Calculated properties

r2SCAN+rVV10 predicts that K3CeY2Se6 (space group C2/m) (at 600 K) has a phonon frequency below which 50% of the heat is carried of 60 cm⁻¹ and a phonon frequency below which 90% of the heat is carried of 126 cm⁻¹.

DFT (r2SCAN) predicts that CoSi3P3 (space group P21) (at 300 K) has a phonon frequency below which 50% of the heat is carried of 96 cm⁻¹ and a phonon frequency below which 90% of the heat is carried of 171 cm⁻¹.

r2SCAN+rVV10 predicts that Sr2ScGaSe5 (space group Cmc21) (at 300 K) has a phonon frequency below which 50% of the heat is carried of 43 cm⁻¹ and a phonon frequency below which 90% of the heat is carried of 117 cm⁻¹.

DFT (r2SCAN) gives PbZr₃O₄F₆ (space group Fm-3m) (T/K = 600) a phonon frequency below which 50% of the heat is carried of 102 cm⁻¹ and a phonon frequency below which 90% of the heat is carried of 293 cm⁻¹.

r2SCAN+U predicts that La₄MnSi₃O₁₃ (space group P6₃) (T/K = 600) has a phonon frequency below which 50% of the heat is carried of 53 cm⁻¹ and a phonon frequency below which 90% of the heat is carried of 298 cm⁻¹.

r2SCAN+U gives LNO327 (space group Cmcm) (T/K = 300) a phonon frequency below which 50% of the heat is carried of 80 cm⁻¹ and a phonon frequency below which 90% of the heat is carried of 515 cm⁻¹.

DFT (r2SCAN) gives belovite-type NaSr₃Gd(PO₄)₃F (T/K = 600) a phonon frequency below which 50% of the heat is carried of 49 cm⁻¹ and a phonon frequency below which 90% of the heat is carried of 168 cm⁻¹.

DFT (r2SCAN) predicts that SbOF3 (space group P212121) (at 300 K) has a phonon frequency below which 50% of the heat is carried of 43 cm⁻¹ and a phonon frequency below which 90% of the heat is carried of 201 cm⁻¹.

r2SCAN+rVV10 gives defect chalcopyrite cadmium gallium telluride (T/K = 300) a phonon frequency below which 50% of the heat is carried of 28 cm⁻¹ and a phonon frequency below which 90% of the heat is carried of 57 cm⁻¹.

r2SCAN+U gives SrNi3(CO3)4 (space group R32) (at 600 K) a phonon frequency below which 50% of the heat is carried of 86 cm⁻¹ and a phonon frequency below which 90% of the heat is carried of 218 cm⁻¹.

r2SCAN+rVV10 gives K₂NaInP₂ (space group Ibam) (T/K = 300) a phonon frequency below which 50% of the heat is carried of 42 cm⁻¹ and a phonon frequency below which 90% of the heat is carried of 120 cm⁻¹.

r2SCAN+rVV10 gives Y2SeS2 (space group Immm) (at 300 K) a phonon frequency below which 50% of the heat is carried of 62 cm⁻¹ and a phonon frequency below which 90% of the heat is carried of 154 cm⁻¹.

DFT (r2SCAN) gives Cr₅Ge₃ (space group I4/mcm) (T/K = 600) a phonon frequency below which 50% of the heat is carried of 69 cm⁻¹ and a phonon frequency below which 90% of the heat is carried of 195 cm⁻¹.

r2SCAN+rVV10 gives BiMnSe₃ (space group P2₁/m) (T/K = 300) a phonon frequency below which 50% of the heat is carried of 30 cm⁻¹ and a phonon frequency below which 90% of the heat is carried of 95 cm⁻¹.

DFT (r2SCAN) gives GdY3V4O16 (space group C222) (at 300 K) a phonon frequency below which 50% of the heat is carried of 69 cm⁻¹ and a phonon frequency below which 90% of the heat is carried of 196 cm⁻¹.

r2SCAN+U predicts that CrSn(PO₄)₂ (space group P2₁/m) (T/K = 300) has a phonon frequency below which 50% of the heat is carried of 53 cm⁻¹ and a phonon frequency below which 90% of the heat is carried of 137 cm⁻¹.

r2SCAN+U predicts that KCoO₂ (space group P4/nmm) (T/K = 600) has a phonon frequency below which 50% of the heat is carried of 74 cm⁻¹ and a phonon frequency below which 90% of the heat is carried of 371 cm⁻¹.

r2SCAN+U predicts that Ni₃PdO₆ (space group R3) (T/K = 300) has a phonon frequency below which 50% of the heat is carried of 88 cm⁻¹ and a phonon frequency below which 90% of the heat is carried of 173 cm⁻¹.

DFT (r2SCAN) gives CuGaSiSe4 (space group I-4) (at 300 K) a phonon frequency below which 50% of the heat is carried of 37 cm⁻¹ and a phonon frequency below which 90% of the heat is carried of 59 cm⁻¹.

DFT (r2SCAN) gives Al₂CTe (space group I-42d) (T/K = 300) a phonon frequency below which 50% of the heat is carried of 61 cm⁻¹ and a phonon frequency below which 90% of the heat is carried of 202 cm⁻¹.

DFT (r2SCAN) gives barium metatantalate (space group P-31m) (T/K = 600) a phonon frequency below which 50% of the heat is carried of 60 cm⁻¹ and a phonon frequency below which 90% of the heat is carried of 243 cm⁻¹.

r2SCAN+rVV10 gives Cu₂HgSnTe₄ (space group I-42m) (T/K = 300) a phonon frequency below which 50% of the heat is carried of 23 cm⁻¹ and a phonon frequency below which 90% of the heat is carried of 73 cm⁻¹.

DFT (r2SCAN) gives BiIn₂TaO₈ (space group Cmmm) (T/K = 300) a phonon frequency below which 50% of the heat is carried of 71 cm⁻¹ and a phonon frequency below which 90% of the heat is carried of 194 cm⁻¹.

DFT (r2SCAN) gives thulium orthotantalate (space group P2/c) (T/K = 600) a phonon frequency below which 50% of the heat is carried of 70 cm⁻¹ and a phonon frequency below which 90% of the heat is carried of 427 cm⁻¹.